Relaxed structures from a DFT study of Be on Ga's site next to Zn on Ga's site in GaN (P63mc)

They can include metastable forms and reference structures, such as a clean host or a free molecule. Learned potentials proposed many of the starting structures, and made any amorphous part.

A periodic cell (BeGa148N150Zn, charge -2), relaxed in DD-r2SCAN (18.4% exact exchange):
300
Lattice="15.8551 0 0 -7.9275 13.7309 0 0 0 15.4707" pbc="T T T"
Ga 6.34 1.833 0
Ga 4.745 4.576 -0.001
Ga 3.163 7.318 0
Ga 6.342 7.32 0
Ga 9.521 7.319 0
Ga 1.578 10.059 -0.001
Ga 4.754 10.076 -0.001
Ga 7.93 10.069 0.001
Ga -3.173 12.817 -0.001
N -1.587 4.582 1.839
N 0 1.831 1.943
N 3.172 1.832 1.946
N 6.339 1.831 1.948
N 9.508 1.83 1.946
N 1.585 4.579 1.943
N 4.755 4.577 1.946
N 7.927 4.577 1.946
N 11.096 4.581 1.943
N -3.173 7.325 1.942
N 0.002 7.325 1.945
N 3.172 7.324 1.947
N 6.341 7.322 1.947
N 9.51 7.326 1.948
N -4.756 10.07 1.946
N -1.586 10.071 1.945
N 1.583 10.067 1.947
N 4.756 10.068 1.947
N 7.928 10.068 1.948
N -6.342 12.817 1.944
N -3.172 12.816 1.946
N -0.002 12.816 1.945
N 3.168 12.813 1.946
N 6.343 12.811 1.946
N 12.683 1.829 2.023
Ga -0.043 3.68 2.521
Ga 12.719 3.667 2.519
Ga -1.587 6.364 2.525
Ga 1.573 0.925 2.567
Ga 4.753 0.918 2.576
Ga 7.932 0.919 2.573
Ga 11.114 0.928 2.568
Ga 14.257 0.927 2.564
Ga 3.159 3.665 2.57
Ga 6.343 3.663 2.574
Ga 9.528 3.661 2.566
Ga 1.579 6.404 2.568
Ga 4.754 6.407 2.576
Ga 7.93 6.406 2.575
Ga 11.104 6.401 2.566
Ga -3.169 9.144 2.569
Ga -0.003 9.145 2.571
Ga 3.169 9.154 2.575
Ga 6.341 9.155 2.576
Ga 9.514 9.153 2.576
Ga -4.76 11.901 2.573
Ga -1.585 11.899 2.574
Ga 1.589 11.902 2.572
Ga 4.756 11.908 2.571
Ga 7.923 11.905 2.573
N 1.588 0.916 4.52
N 4.756 0.915 4.524
N 7.924 0.915 4.524
N 11.088 0.91 4.532
N 14.278 0.909 4.529
N -0.004 3.665 4.499
N 3.171 3.662 4.52
N 6.341 3.663 4.523
N 9.512 3.662 4.52
N 12.687 3.674 4.51
N -1.585 6.407 4.501
N 1.587 6.409 4.519
N 4.756 6.408 4.524
N 7.926 6.408 4.524
N 11.096 6.412 4.519
N -3.172 9.156 4.52
N -0.001 9.155 4.522
N 3.17 9.154 4.524
N 6.342 9.153 4.524
N 9.513 9.155 4.525
N -4.757 11.9 4.523
N -1.587 11.9 4.523
N 1.583 11.898 4.523
N 4.756 11.899 4.524
N 7.929 11.898 4.523
Ga -0.003 1.838 5.139
Ga 12.685 1.839 5.123
Ga -1.588 4.578 5.137
Ga 1.575 4.574 5.138
Ga 11.107 4.575 5.139
Ga -3.166 7.317 5.139
Ga -0.007 7.318 5.14
Ga 3.167 1.832 5.152
Ga 6.342 1.831 5.154
Ga 9.514 1.831 5.153
Ga 4.754 4.576 5.154
Ga 7.931 4.575 5.152
Ga 3.167 7.322 5.154
Ga 6.342 7.323 5.156
Ga 9.516 7.321 5.153
Ga -4.755 10.069 5.154
Ga -1.586 10.068 5.153
Ga 1.583 10.069 5.153
Ga 4.755 10.072 5.154
Ga 7.928 10.071 5.155
Ga -6.344 12.819 5.152
Ga -3.172 12.816 5.155
Ga 0 12.816 5.153
Ga 3.17 12.819 5.154
Ga 6.342 12.82 5.153
N 0.001 1.833 7.092
N 3.171 1.832 7.1
N 6.341 1.831 7.102
N 9.51 1.832 7.102
N 12.684 1.832 7.084
N -1.584 4.579 7.09
N 1.586 4.578 7.09
N 4.756 4.577 7.102
N 7.926 4.578 7.1
N 11.097 4.579 7.092
N -3.171 7.324 7.091
N 0 7.324 7.092
N 3.17 7.323 7.102
N 6.341 7.323 7.103
N 9.513 7.324 7.101
N -4.756 10.07 7.102
N -1.586 10.069 7.101
N 1.584 10.069 7.101
N 4.756 10.068 7.101
N 7.927 10.069 7.102
N -6.342 12.816 7.1
N -3.172 12.816 7.102
N -0.001 12.816 7.101
N 3.17 12.814 7.102
N 6.342 12.814 7.102
Ga 1.581 0.919 7.733
Ga 4.754 0.917 7.736
Ga 7.929 0.917 7.735
Ga 11.104 0.92 7.729
Ga 14.267 0.922 7.727
Ga -0.002 3.663 7.726
Ga 3.166 3.664 7.734
Ga 6.342 3.663 7.736
Ga 9.517 3.664 7.733
Ga 12.685 3.66 7.722
Ga -1.586 6.406 7.727
Ga 1.581 6.405 7.732
Ga 4.755 6.407 7.736
Ga 7.929 6.407 7.735
Ga 11.102 6.405 7.732
Ga -3.171 9.149 7.735
Ga -0.001 9.15 7.734
Ga 3.17 9.154 7.735
Ga 6.341 9.155 7.736
Ga 9.513 9.153 7.736
Ga -4.758 11.901 7.736
Ga -1.586 11.899 7.736
Ga 1.586 11.901 7.736
Ga 4.756 11.902 7.734
Ga 7.927 11.902 7.735
N 1.583 0.917 9.677
N 4.755 0.916 9.681
N 7.926 0.915 9.679
N 11.101 0.918 9.674
N 14.269 0.92 9.672
N 0.001 3.663 9.664
N 3.168 3.664 9.679
N 6.342 3.663 9.681
N 9.515 3.665 9.676
N 12.684 3.662 9.663
N -1.586 6.41 9.667
N 1.582 6.407 9.678
N 4.756 6.408 9.681
N 7.928 6.408 9.68
N 11.101 6.408 9.677
N -3.171 9.151 9.68
N -0.001 9.151 9.68
N 3.17 9.154 9.68
N 6.342 9.154 9.68
N 9.513 9.154 9.68
N -4.758 11.9 9.682
N -1.586 11.9 9.681
N 1.584 11.9 9.679
N 4.756 11.899 9.676
N 7.929 11.9 9.678
Ga -0.005 1.84 10.321
Ga 3.166 1.833 10.318
Ga 6.343 1.831 10.318
Ga 9.518 1.833 10.315
Ga 12.686 1.841 10.33
Ga -1.586 4.576 10.311
Ga 1.575 4.574 10.324
Ga 4.753 4.576 10.318
Ga 7.933 4.575 10.319
Ga 11.109 4.573 10.323
Ga -3.165 7.316 10.325
Ga -0.008 7.317 10.324
Ga 3.166 7.321 10.316
Ga 6.342 7.323 10.317
Ga 9.518 7.32 10.316
Ga -4.755 10.068 10.318
Ga -1.586 10.066 10.318
Ga 1.583 10.069 10.318
Ga 4.755 10.072 10.317
Ga 7.928 10.071 10.317
Ga -6.345 12.82 10.319
Ga -3.172 12.816 10.318
Ga 0.001 12.817 10.318
Ga 3.172 12.821 10.315
Ga 6.341 12.822 10.313
N 9.51 1.834 12.25
N -1.58 4.581 12.226
N 6.341 12.812 12.247
N 0 1.845 12.253
N 3.17 1.832 12.259
N 6.341 1.831 12.26
N 12.686 1.844 12.262
N 1.577 4.575 12.263
N 4.754 4.576 12.261
N 7.93 4.576 12.261
N 11.107 4.576 12.256
N -3.163 7.316 12.264
N -0.007 7.317 12.263
N 3.17 7.323 12.258
N 6.342 7.322 12.26
N 9.514 7.323 12.257
N -4.754 10.068 12.261
N -1.586 10.068 12.26
N 1.582 10.067 12.26
N 4.756 10.068 12.259
N 7.928 10.069 12.259
N -6.343 12.82 12.261
N -3.172 12.816 12.261
N 0 12.816 12.261
N 3.171 12.814 12.251
Ga 1.571 0.928 12.903
Ga 4.753 0.919 12.897
Ga 7.934 0.92 12.899
Ga 11.107 0.925 12.914
Ga 14.269 0.922 12.912
Ga -0.032 3.676 12.945
Ga 3.158 3.664 12.9
Ga 6.344 3.663 12.897
Ga 9.531 3.662 12.9
Ga -1.586 6.371 12.948
Ga 1.578 6.404 12.899
Ga 4.754 6.407 12.895
Ga 7.931 6.406 12.896
Ga 11.104 6.399 12.902
Ga -3.168 9.141 12.901
Ga -0.003 9.143 12.9
Ga 3.169 9.153 12.896
Ga 6.342 9.155 12.896
Ga 9.514 9.152 12.896
Ga -4.76 11.901 12.898
Ga -1.584 11.899 12.897
Ga 1.591 11.902 12.899
Ga 4.757 11.908 12.895
Ga 7.922 11.906 12.898
Ga 12.717 3.681 12.968
N 1.585 0.93 14.842
N 4.753 0.919 14.84
N 7.915 0.919 14.84
N 11.049 0.891 14.817
N 14.331 0.876 14.81
N 3.155 3.67 14.842
N 6.342 3.667 14.841
N 9.533 3.669 14.84
N 1.589 6.41 14.837
N 4.756 6.409 14.838
N 7.926 6.409 14.839
N 11.089 6.422 14.837
N -3.168 9.139 14.842
N -0.004 9.138 14.841
N 3.171 9.151 14.839
N 6.341 9.151 14.84
N 9.512 9.153 14.839
N -4.759 11.899 14.841
N -1.587 11.897 14.84
N 1.581 11.885 14.841
N 4.757 11.897 14.837
N 7.933 11.886 14.838
N -0.087 3.715 14.869
N 12.796 3.802 14.857
N -1.577 6.325 14.871
Ga 3.16 1.838 15.469
Ga 9.534 1.828 15.463
Ga -0.044 1.879 15.457
Zn 12.713 1.896 15.467
Be -1.613 4.579 15.458
Ga 1.52 4.57 15.462
Ga 7.947 4.573 15.469
Ga 11.179 4.568 15.457
Ga -3.139 7.271 15.46
Ga -0.032 7.278 15.465
Ga -4.751 10.06 15.469
Ga -1.586 10.058 15.468
Ga -6.352 12.83 15.466
Ga 0.004 12.818 15.467
Ga 3.173 12.839 15.464
Ga 6.344 12.838 15.464

A periodic cell (BeGa148N150Zn, charge -1, net moment 1 μB), relaxed in r2SCAN:
300
Lattice="15.919 0 0 -7.9595 13.7863 0 0 0 15.5531" pbc="T T T"
Ga 6.379 1.838 0.001
Be 12.774 1.826 0.03
Zn -1.579 4.575 0.019
Ga 4.775 4.595 0.002
Ga 7.966 4.596 0.003
Ga 11.177 4.56 0.006
Ga 9.559 7.344 0.001
Ga 3.175 7.351 0
Ga 6.367 7.354 0.002
Ga -4.779 10.113 0.002
Ga -1.593 10.111 -0.002
Ga 1.599 10.123 0.001
Ga 4.775 10.117 0.001
Ga 7.954 10.119 0
Ga -6.376 12.869 0
Ga -3.184 12.869 0
Ga 0.011 12.876 0
Ga 3.218 12.917 -0.001
N 12.739 1.832 1.84
N 0.001 1.834 1.953
N 3.183 1.836 1.953
N 6.369 1.838 1.954
N 9.554 1.84 1.953
N -1.6 4.59 2.012
N 1.588 4.593 1.952
N 4.774 4.594 1.955
N 7.957 4.596 1.955
N 11.142 4.595 1.956
N -3.188 7.357 1.954
N -0.007 7.351 1.952
N 3.179 7.351 1.954
N 6.365 7.352 1.955
N 9.551 7.351 1.955
N -4.778 10.111 1.956
N -1.593 10.112 1.953
N 1.591 10.112 1.954
N 4.774 10.107 1.955
N 7.958 10.109 1.955
N -6.368 12.864 1.955
N -3.184 12.867 1.954
N 0 12.868 1.954
N 3.186 12.867 1.952
N 6.367 12.863 1.954
Ga 11.182 0.941 2.547
Ga 14.295 0.937 2.547
Ga 1.582 0.92 2.586
Ga 4.775 0.92 2.589
Ga 7.969 0.922 2.587
Ga 12.74 3.634 2.551
Ga -0.017 3.671 2.585
Ga 3.176 3.674 2.589
Ga 6.367 3.675 2.592
Ga 9.556 3.675 2.587
Ga -1.603 6.417 2.588
Ga 1.582 6.428 2.588
Ga 4.772 6.433 2.592
Ga 7.96 6.433 2.592
Ga 11.147 6.426 2.588
Ga -3.185 9.189 2.591
Ga -0.003 9.187 2.588
Ga 3.181 9.191 2.591
Ga 6.366 9.192 2.592
Ga 9.55 9.19 2.591
Ga -4.778 11.949 2.592
Ga -1.59 11.949 2.591
Ga 1.598 11.955 2.587
Ga 4.777 11.952 2.586
Ga 7.954 11.953 2.588
N 1.592 0.916 4.544
N 4.776 0.919 4.545
N 7.959 0.919 4.544
N 11.146 0.919 4.524
N 14.322 0.919 4.526
N 0.004 3.672 4.55
N 3.183 3.676 4.545
N 6.366 3.676 4.547
N 9.547 3.677 4.543
N 12.726 3.665 4.534
N 1.589 6.432 4.545
N 4.774 6.433 4.546
N 7.958 6.433 4.547
N 11.142 6.433 4.546
N -3.185 9.192 4.547
N 0 9.191 4.544
N 3.182 9.19 4.546
N 6.366 9.19 4.547
N 9.55 9.19 4.546
N -4.776 11.948 4.547
N -1.592 11.949 4.546
N 1.591 11.948 4.543
N 4.775 11.945 4.543
N 7.959 11.947 4.545
N -1.595 6.439 4.552
Ga -0.007 1.834 5.172
Ga 3.18 1.837 5.182
Ga 6.369 1.837 5.183
Ga 9.559 1.836 5.171
Ga 12.734 1.836 5.173
Ga -1.6 4.589 5.162
Ga 1.587 4.592 5.183
Ga 4.773 4.594 5.183
Ga 7.961 4.594 5.184
Ga 11.147 4.589 5.174
Ga -3.185 7.352 5.184
Ga -0.004 7.351 5.183
Ga 3.18 7.351 5.183
Ga 6.366 7.352 5.185
Ga 9.552 7.351 5.183
Ga -4.777 10.11 5.184
Ga -1.593 10.11 5.183
Ga 1.591 10.112 5.182
Ga 4.774 10.112 5.184
Ga 7.958 10.111 5.184
Ga -6.37 12.867 5.182
Ga -3.184 12.868 5.184
Ga 0.001 12.868 5.182
Ga 3.185 12.874 5.171
Ga 6.366 12.873 5.171
N -0.001 1.835 7.131
N 3.183 1.837 7.137
N 6.368 1.837 7.138
N 9.552 1.838 7.13
N 12.734 1.835 7.132
N -1.594 4.594 7.126
N 1.591 4.595 7.138
N 4.775 4.595 7.138
N 7.959 4.595 7.139
N 11.142 4.595 7.132
N -3.186 7.353 7.14
N -0.001 7.353 7.138
N 3.183 7.353 7.137
N 6.366 7.352 7.139
N 9.55 7.353 7.138
N -4.777 10.11 7.139
N -1.593 10.111 7.138
N 1.591 10.111 7.137
N 4.775 10.11 7.139
N 7.958 10.11 7.139
N -6.369 12.866 7.138
N -3.184 12.867 7.139
N 0 12.868 7.138
N 3.183 12.867 7.13
N 6.367 12.866 7.129
Ga 1.588 0.92 7.776
Ga 4.775 0.919 7.778
Ga 7.963 0.921 7.776
Ga 11.144 0.919 7.771
Ga 14.326 0.917 7.77
Ga -0.006 3.674 7.771
Ga 3.182 3.675 7.776
Ga 6.368 3.676 7.777
Ga 9.554 3.674 7.775
Ga 12.736 3.675 7.768
Ga -1.594 6.428 7.773
Ga 1.59 6.432 7.775
Ga 4.774 6.433 7.777
Ga 7.959 6.433 7.778
Ga 11.142 6.43 7.776
Ga -3.185 9.19 7.777
Ga -0.001 9.191 7.777
Ga 3.183 9.191 7.777
Ga 6.366 9.192 7.778
Ga 9.55 9.19 7.778
Ga -4.778 11.949 7.777
Ga -1.591 11.949 7.777
Ga 7.956 11.95 7.776
Ga 1.595 11.95 7.776
Ga 4.775 11.952 7.775
N 1.59 0.919 9.729
N 4.776 0.92 9.732
N 7.963 0.921 9.731
N 11.143 0.919 9.722
N 14.327 0.916 9.718
N -0.004 3.673 9.727
N 3.184 3.675 9.729
N 6.368 3.676 9.731
N 9.554 3.675 9.731
N 12.735 3.675 9.72
N -1.593 6.43 9.728
N 1.591 6.434 9.727
N 4.775 6.433 9.731
N 7.959 6.433 9.731
N 11.142 6.43 9.729
N -3.184 9.192 9.729
N 0 9.192 9.73
N 3.183 9.191 9.731
N 6.367 9.191 9.731
N 9.55 9.19 9.732
N -4.777 11.949 9.731
N -1.591 11.949 9.731
N 7.956 11.949 9.731
N 1.595 11.951 9.731
N 4.775 11.951 9.731
Ga -0.009 1.834 10.376
Ga 3.18 1.837 10.372
Ga 6.37 1.837 10.372
Ga 9.56 1.837 10.378
Ga 12.738 1.837 10.363
Ga -1.597 4.59 10.377
Ga 1.587 4.593 10.366
Ga 4.774 4.594 10.37
Ga 7.963 4.594 10.37
Ga 11.15 4.591 10.375
Ga -3.185 7.351 10.368
Ga -0.003 7.351 10.368
Ga 3.181 7.352 10.37
Ga 6.367 7.353 10.371
Ga 9.553 7.351 10.372
Ga -4.776 10.11 10.371
Ga -1.593 10.11 10.371
Ga 1.592 10.113 10.371
Ga 4.775 10.114 10.37
Ga 7.958 10.112 10.372
Ga -6.371 12.868 10.372
Ga -3.184 12.868 10.371
Ga 0.002 12.869 10.371
Ga 3.186 12.876 10.378
Ga 6.366 12.875 10.38
N -0.013 1.828 12.321
N 3.18 1.836 12.325
N 6.371 1.837 12.325
N 9.563 1.837 12.33
N 12.738 1.834 12.296
N -1.6 4.589 12.328
N 1.592 4.596 12.313
N 4.775 4.594 12.323
N 7.962 4.595 12.323
N 11.153 4.589 12.326
N -3.189 7.355 12.315
N -0.001 7.353 12.316
N 3.182 7.353 12.323
N 6.367 7.352 12.324
N 9.553 7.351 12.325
N -4.777 10.111 12.323
N -1.593 10.111 12.324
N 1.592 10.115 12.325
N 4.774 10.111 12.323
N 7.958 10.112 12.325
N -6.369 12.866 12.322
N -3.184 12.868 12.324
N 0.002 12.87 12.324
N 3.187 12.88 12.33
N 6.365 12.877 12.331
Ga 1.578 0.92 12.969
Ga 4.775 0.921 12.964
Ga 7.971 0.923 12.967
Ga 11.173 0.938 13.008
Ga 14.303 0.934 13.017
Ga 12.742 3.645 13.001
Ga -0.001 3.667 12.97
Ga 3.178 3.676 12.963
Ga 6.37 3.676 12.962
Ga 9.56 3.676 12.965
Ga -1.598 6.431 12.972
Ga 1.586 6.43 12.961
Ga 4.773 6.433 12.963
Ga 7.961 6.433 12.964
Ga 11.149 6.425 12.966
Ga -3.186 9.188 12.964
Ga 0 9.189 12.964
Ga 3.183 9.192 12.963
Ga 6.366 9.193 12.963
Ga 9.55 9.191 12.964
Ga -4.779 11.95 12.964
Ga -1.59 11.95 12.963
Ga 1.6 11.958 12.966
Ga 4.777 11.953 12.967
Ga 7.953 11.955 12.968
N 1.579 0.912 14.918
N 4.778 0.923 14.917
N 7.981 0.928 14.919
N 11.234 0.978 14.947
N 12.661 3.494 14.929
N 0.039 3.636 14.886
N 3.188 3.676 14.915
N 6.371 3.678 14.915
N 9.55 3.68 14.914
N 1.586 6.43 14.914
N 4.773 6.434 14.916
N 7.958 6.434 14.916
N 11.148 6.416 14.919
N -1.61 6.471 14.892
N -3.191 9.201 14.916
N 0.006 9.199 14.916
N 3.184 9.191 14.916
N 6.365 9.191 14.916
N 9.548 9.189 14.918
N 4.777 11.946 14.915
N -4.778 11.951 14.916
N -1.586 11.954 14.916
N 1.61 11.969 14.918
N 7.947 11.957 14.919
N 14.233 0.967 14.957
Ga -0.053 1.836 15.546
Ga 1.574 4.583 15.55
Ga -0.018 7.341 15.549
Ga 6.347 12.917 15.55
Ga 3.169 1.835 15.551
Ga 9.611 1.839 15.551
Ga -3.178 7.349 15.551

A periodic cell (BeGa148N150Zn, charge -2), relaxed in r2SCAN:
300
Lattice="15.919 0 0 -7.9595 13.7863 0 0 0 15.5531" pbc="T T T"
Ga 3.172 1.845 -0.001
Ga 6.366 1.84 0.001
Ga 4.764 4.594 0
Ga 3.175 7.348 0
Ga 6.368 7.35 0.001
Ga 9.56 7.349 0.001
Ga -4.77 10.101 -0.001
Ga 1.584 10.1 0
Ga 4.773 10.117 0
Ga 7.962 10.11 0.001
Ga -3.186 12.868 -0.001
N -1.594 4.6 1.841
N -0.001 1.839 1.952
N 3.184 1.839 1.955
N 6.365 1.839 1.957
N 9.547 1.837 1.954
N 12.734 1.837 2.028
N 1.591 4.597 1.952
N 4.774 4.595 1.955
N 7.96 4.595 1.955
N 11.142 4.599 1.952
N -3.185 7.354 1.951
N 0.001 7.354 1.954
N 3.185 7.353 1.956
N 6.367 7.352 1.956
N 9.549 7.355 1.957
N -4.775 10.11 1.955
N -1.593 10.111 1.954
N 1.59 10.108 1.956
N 4.775 10.109 1.956
N 7.96 10.108 1.957
N -6.368 12.869 1.954
N -3.184 12.868 1.955
N -0.002 12.867 1.954
N 3.181 12.866 1.955
N 6.369 12.863 1.955
Ga -0.045 3.696 2.535
Ga 12.772 3.682 2.534
Ga -1.594 6.387 2.54
Ga 1.578 0.929 2.581
Ga 4.772 0.922 2.59
Ga 7.965 0.923 2.587
Ga 11.16 0.932 2.583
Ga 14.314 0.931 2.579
Ga 3.171 3.679 2.584
Ga 6.369 3.678 2.588
Ga 9.567 3.676 2.58
Ga 1.585 6.43 2.582
Ga 4.773 6.433 2.59
Ga 7.962 6.431 2.589
Ga 11.149 6.426 2.58
Ga -3.182 9.18 2.584
Ga -0.003 9.181 2.586
Ga 3.182 9.191 2.589
Ga 6.367 9.192 2.59
Ga 9.552 9.19 2.59
Ga -4.779 11.949 2.587
Ga -1.591 11.947 2.589
Ga 1.596 11.95 2.586
Ga 4.775 11.957 2.585
Ga 7.955 11.953 2.587
N 1.594 0.92 4.542
N 4.775 0.919 4.547
N 7.956 0.919 4.546
N -0.005 3.68 4.523
N 3.183 3.677 4.543
N 6.367 3.677 4.546
N 9.55 3.677 4.543
N 12.739 3.688 4.533
N -1.592 6.432 4.524
N 1.593 6.435 4.542
N 4.775 6.434 4.547
N 7.958 6.434 4.547
N 11.141 6.437 4.541
N -3.184 9.192 4.543
N -0.001 9.192 4.544
N 3.183 9.19 4.547
N 6.367 9.19 4.547
N 9.551 9.191 4.547
N -4.776 11.948 4.545
N -1.593 11.948 4.546
N 1.59 11.946 4.546
N 4.775 11.948 4.546
N 7.96 11.946 4.546
N 11.133 0.914 4.555
N 14.335 0.913 4.552
Ga -0.004 1.846 5.168
Ga 3.18 1.84 5.18
Ga 6.367 1.839 5.182
Ga 9.553 1.839 5.181
Ga 12.736 1.847 5.153
Ga -1.594 4.596 5.166
Ga 1.581 4.592 5.167
Ga 4.773 4.594 5.182
Ga 7.963 4.594 5.18
Ga 11.153 4.593 5.168
Ga -3.178 7.347 5.168
Ga -0.007 7.347 5.168
Ga 3.18 7.351 5.182
Ga 6.368 7.352 5.184
Ga 9.555 7.351 5.182
Ga -4.774 10.109 5.182
Ga -1.593 10.108 5.181
Ga 1.589 10.109 5.181
Ga 4.774 10.113 5.182
Ga 7.96 10.111 5.183
Ga -6.37 12.871 5.18
Ga -3.185 12.867 5.183
Ga 0 12.868 5.182
Ga 3.183 12.871 5.182
Ga 6.368 12.872 5.182
N 0.001 1.84 7.129
N 3.183 1.839 7.137
N 6.366 1.839 7.138
N 9.549 1.84 7.139
N 12.735 1.84 7.122
N -1.591 4.598 7.128
N 1.592 4.596 7.127
N 4.775 4.595 7.138
N 7.958 4.596 7.137
N 11.142 4.597 7.129
N -3.184 7.353 7.128
N -0.001 7.353 7.129
N 3.183 7.352 7.138
N 6.367 7.353 7.139
N 9.551 7.353 7.138
N -4.775 10.11 7.138
N -1.593 10.11 7.138
N 1.591 10.109 7.138
N 4.775 10.109 7.138
N 7.959 10.11 7.138
N -6.367 12.868 7.137
N -3.184 12.868 7.139
N -0.001 12.867 7.138
N 3.182 12.866 7.139
N 6.368 12.866 7.139
Ga 1.587 0.923 7.776
Ga 4.774 0.921 7.778
Ga 7.961 0.92 7.778
Ga 11.149 0.924 7.772
Ga 14.324 0.926 7.77
Ga -0.002 3.678 7.769
Ga 3.178 3.678 7.776
Ga 6.368 3.677 7.778
Ga 9.556 3.679 7.776
Ga 12.736 3.675 7.766
Ga -1.593 6.432 7.77
Ga 1.587 6.431 7.774
Ga 4.774 6.433 7.778
Ga 7.961 6.433 7.777
Ga 11.147 6.431 7.775
Ga -3.184 9.186 7.777
Ga -0.001 9.187 7.776
Ga 3.182 9.191 7.777
Ga 6.367 9.192 7.778
Ga 9.552 9.19 7.778
Ga -4.778 11.949 7.778
Ga -1.592 11.947 7.778
Ga 1.592 11.949 7.778
Ga 4.775 11.95 7.776
Ga 7.959 11.95 7.777
N 1.59 0.921 9.728
N 4.774 0.92 9.731
N 7.959 0.919 9.729
N 11.146 0.922 9.725
N 14.326 0.923 9.724
N 0.001 3.678 9.716
N 3.18 3.678 9.73
N 6.367 3.678 9.731
N 9.554 3.679 9.727
N 12.736 3.677 9.715
N -1.592 6.435 9.718
N 1.589 6.432 9.729
N 4.775 6.434 9.731
N 7.96 6.434 9.73
N 11.146 6.433 9.728
N -3.184 9.188 9.731
N -0.001 9.188 9.73
N 3.183 9.191 9.73
N 6.367 9.191 9.731
N 9.552 9.191 9.73
N -4.777 11.948 9.732
N -1.593 11.948 9.732
N 1.591 11.948 9.73
N 4.775 11.947 9.726
N 7.96 11.948 9.729
Ga -0.005 1.848 10.378
Ga 3.179 1.84 10.373
Ga 6.368 1.838 10.373
Ga 9.556 1.84 10.371
Ga 12.737 1.848 10.387
Ga -1.593 4.595 10.369
Ga 1.581 4.592 10.38
Ga 4.772 4.594 10.374
Ga 7.965 4.594 10.374
Ga 11.154 4.591 10.38
Ga -3.178 7.345 10.381
Ga -0.008 7.346 10.38
Ga 9.556 7.35 10.372
Ga 3.179 7.351 10.372
Ga 6.368 7.352 10.372
Ga -4.774 10.108 10.374
Ga -1.592 10.107 10.373
Ga 1.589 10.109 10.374
Ga 4.774 10.113 10.373
Ga 7.96 10.112 10.373
Ga -6.37 12.872 10.375
Ga -3.185 12.868 10.373
Ga 0.001 12.868 10.374
Ga 3.185 12.872 10.372
Ga 6.366 12.874 10.369
N 3.182 1.84 12.323
N 6.366 1.839 12.324
N 9.549 1.842 12.314
N 0 1.853 12.319
N 12.737 1.852 12.327
N -1.587 4.599 12.292
N 1.583 4.594 12.328
N 4.773 4.594 12.325
N 7.962 4.595 12.325
N 11.152 4.594 12.322
N -3.176 7.345 12.329
N -0.008 7.347 12.328
N 3.182 7.352 12.322
N 6.368 7.352 12.324
N 9.552 7.353 12.321
N -4.773 10.109 12.325
N -1.592 10.109 12.324
N 1.589 10.108 12.324
N 4.775 10.109 12.323
N 7.96 10.11 12.323
N -6.369 12.871 12.325
N -3.184 12.868 12.325
N 0 12.868 12.325
N 3.184 12.866 12.315
N 6.367 12.864 12.312
Ga 1.578 0.932 12.973
Ga 4.772 0.923 12.966
Ga 7.966 0.924 12.968
Ga 11.152 0.928 12.985
Ga 14.326 0.926 12.983
Ga -0.032 3.69 13.017
Ga 3.171 3.679 12.97
Ga 6.369 3.678 12.967
Ga 9.569 3.677 12.97
Ga 12.768 3.695 13.041
Ga -1.592 6.397 13.019
Ga 1.585 6.43 12.968
Ga 4.773 6.433 12.964
Ga 7.963 6.432 12.965
Ga 11.149 6.425 12.972
Ga -3.181 9.178 12.97
Ga -0.003 9.18 12.97
Ga 3.182 9.19 12.965
Ga 6.367 9.192 12.965
Ga 9.552 9.189 12.966
Ga -4.779 11.949 12.967
Ga -1.591 11.947 12.966
Ga 1.597 11.95 12.969
Ga 4.776 11.956 12.965
Ga 7.954 11.954 12.968
N 1.59 0.935 14.92
N 4.772 0.922 14.918
N 7.947 0.923 14.918
N 11.098 0.897 14.896
N 14.384 0.883 14.89
N -0.093 3.734 14.95
N 3.167 3.684 14.92
N 6.367 3.681 14.919
N 9.572 3.683 14.918
N 12.852 3.816 14.938
N 1.595 6.435 14.915
N 4.775 6.434 14.916
N 7.959 6.434 14.917
N 11.134 6.447 14.915
N -3.18 9.176 14.92
N -0.004 9.174 14.919
N 3.184 9.188 14.917
N 6.367 9.188 14.917
N 9.551 9.19 14.916
N -4.778 11.947 14.919
N -1.594 11.945 14.918
N 1.587 11.934 14.918
N 4.776 11.946 14.915
N 7.964 11.935 14.916
N -1.583 6.343 14.952
Ga 9.574 1.835 15.546
Ga -0.046 1.887 15.54
Be -1.618 4.597 15.541
Ga 1.525 4.588 15.545
Ga 11.226 4.584 15.54
Ga -3.15 7.3 15.543
Ga -0.033 7.307 15.547
Ga -6.378 12.883 15.548
Ga 0.004 12.869 15.55
Ga 3.186 12.893 15.546
Ga 6.369 12.891 15.547
Zn 12.763 1.906 15.551
Ga 7.98 4.591 15.551
Ga -1.592 10.099 15.551
